Calculated properties

formula, space group, functional, result
Cu3TaTe3S, R3m, "the study of doping limits (r2SCAN+rVV10, against HSE06's band edges)", n-type doping limit below the conduction-band bottom 0.49 eV; p-type doping limit above the valence-band top -0.32 eV
monoclinic Ga4TiO8, C2/m, "the study of doping limits (r2SCAN, against HSE06's band edges)", n-type doping limit below the conduction-band bottom 0.25 eV; p-type doping limit above the valence-band top 2.15 eV
tetragonal CaSn4Te5, I4/mmm, "the study of doping limits (r2SCAN, against HSE06's band edges)", n-type doping limit below the conduction-band bottom 0.49 eV; p-type doping limit above the valence-band top -0.71 eV
trigonal GaSnO3, P-31m, "the study of doping limits (r2SCAN, against HSE06's band edges)", n-type doping limit below the conduction-band bottom 0.13 eV; p-type doping limit above the valence-band top 2.35 eV
orthorhombic BaLaAuS3, Cmcm, "the study of doping limits (r2SCAN, against HSE06's band edges)", n-type doping limit below the conduction-band bottom 1.333 eV; p-type doping limit above the valence-band top 0.19 eV
Ag4HgGe2S7, Cc, "the study of doping limits (r2SCAN, against HSE06's band edges)", n-type doping limit below the conduction-band bottom 0.518 eV; p-type doping limit above the valence-band top 0.48 eV
orthorhombic SmInS3, Pmc2_1, "the study of doping limits (r2SCAN, against HSE06's band edges)", n-type doping limit below the conduction-band bottom -0.021 eV; p-type doping limit above the valence-band top 0.13 eV
monoclinic Li2Sn2Se3, P2_1/c, "the study of doping limits (r2SCAN+rVV10, against HSE06's band edges)", n-type doping limit below the conduction-band bottom 0.603 eV